DFT results

Task: estimate the AM05 result for Mg2LaTaO6 [R-3, No. 148] (10 GPa).
Answer: calculated smallest valence-to-conduction band gap at the same k-point 4.389 eV